Task: estimate the DFT (PBE) result for Co2 Fe3 Mn1 Ni2 [Fmmm] (biaxially strained by +2% in the (001) plane).
Answer: length of lattice vector a 6.288 Å, unit cell dimension b 7.929 Å, cell length c 7.681 Å, theoretical density 7.939 g/cm3, mean distance to the closest neighbouring atom 2.482 Å and minimum first-shell distance around Ni 2.482 Å

Task: estimate the DFT-LDA result for Mo1 Nb1 Si8 W2 [P2/m] (biaxially strained by -0.5% in the (010) plane).
Answer: length of lattice vector a 6.373 Å, unit cell dimension b 3.212 Å, cell length c 8.465 Å, theoretical density 8.081 g/cm3, mean distance to the closest neighbouring atom 2.596 Å and minimum first-shell distance around Mo 2.600 Å